Computed values

GB diffusion of Cu in the Σ5 (310)[001] symmetric tilt GB of fcc Ir was studied in DFT (PBEsol) (remark: the same calculation in r2SCAN missed its lab check), where its activation energy including any defect formation (along [001]) equals 2.29 eV, its activation energy including any defect formation (along [1-30]) equals 2.25 eV, its activation energy in the easiest direction minus the bulk's equals -2.11 eV and its activation energy in the easiest direction minus the bulk's, plus the segregation energy equals -2.34 eV.

Within RPBE, lateral S transport along the coincidence interface of the (111) face of Rh with the Si-terminated (111) face of 3C-SiC (commensurate 4:3 interface supercell, rotated 30°, SiC strained 0.7%/0.7%) (remark: the same calculation in r2SCAN missed its lab check; an idealized interface) is found to have an activation energy including any defect formation (along [-101]) of 1.75 eV, an activation energy including any defect formation (along [1-21]) of 1.75 eV, an activation energy in the easiest direction minus the bulk's of -0.33 eV and an activation energy in the easiest direction minus the bulk's, plus the segregation energy of -0.96 eV.

N diffusion along the coincidence interface between Rh (111) and the O-terminated (0001) face of α-quartz SiO2 (commensurate 13:4 interface supercell, rotated 13.9°, SiO2 strained -1.5%/-1.5%) was studied in DFT (PBEsol) (remark: the same calculation in r2SCAN missed its lab check; an idealized interface; some host atoms leave their sites in the lowest form), where its activation energy including any defect formation (along [-101]) equals 0.90 eV, its activation energy including any defect formation (along [1-21]) equals 0.90 eV, its activation energy in the easiest direction minus the bulk's equals -0.50 eV and its activation energy in the easiest direction minus the bulk's, plus the segregation energy equals -1.32 eV.

Within RPBE, Sn diffusion along the coincidence interface of Mo(001) with TiN(001) (commensurate 8:9 interface supercell, rotated 45°, TiN strained -0.7%/-0.7%) (remark: the same calculation in r2SCAN missed its lab check; an idealized interface) is found to have an activation energy including any defect formation (along [010]) of 2.74 eV, an activation energy including any defect formation (along [-100]) of 2.74 eV, an activation energy in the easiest direction minus the bulk's of -0.98 eV and an activation energy in the easiest direction minus the bulk's, plus the segregation energy of -2.19 eV.

Within DFT (PBEsol), Si diffusion along the coincidence interface of Cu(111) with Ru(0001) (matched at 13:12 surface cells, rotated by 16.1°, Ru strained by -2.7% and -2.7%) (remark: the same calculation in r2SCAN missed its lab check; an idealized interface) is found to have an activation energy including any defect formation (along [-101]) of 1.56 eV, an activation energy including any defect formation (along [1-21]) of 1.56 eV, an activation energy in the easiest direction minus the bulk's of -0.30 eV and an activation energy in the easiest direction minus the bulk's, plus the segregation energy of -0.79 eV.

diffusion of oxygen along the Σ5 (310)[001] symmetrical tilt grain boundary in body-centered cubic niobium was studied in DFT (r2SCAN) (remark: this method missed its lab check), where its activation energy including any defect formation (along [001]) equals 0.48 eV, its activation energy including any defect formation (along [1-30]) equals 0.48 eV, its activation energy in the easiest direction minus the bulk's equals -0.63 eV and its activation energy in the easiest direction minus the bulk's, plus the segregation energy equals -0.73 eV.

sulfur diffusion along the Σ11 (113)[1-10] symmetric tilt grain boundary in face-centered cubic silver was studied in DFT (PBEsol) (remark: the same calculation in r2SCAN missed its lab check), where its activation energy including any defect formation (along [1-10]) equals 1.16 eV, its activation energy including any defect formation (along [33-2]) equals 1.41 eV, its activation energy in the easiest direction minus the bulk's equals -0.23 eV and its activation energy in the easiest direction minus the bulk's, plus the segregation energy equals -0.36 eV.

C diffusion along the coincidence interface of Rh(111) with N-terminated wurtzite AlN(000-1) (matched at 4:3 surface cells, rotated by 30°, AlN strained by -0.1% and -0.1%) was studied in RPBE (remark: the same calculation in r2SCAN missed its lab check; an idealized interface), where its activation energy including any defect formation (along [-101]) equals 1.31 eV, its activation energy including any defect formation (along [1-21]) equals 1.31 eV, its activation energy in the easiest direction minus the bulk's equals -0.23 eV and its activation energy in the easiest direction minus the bulk's, plus the segregation energy equals -0.64 eV.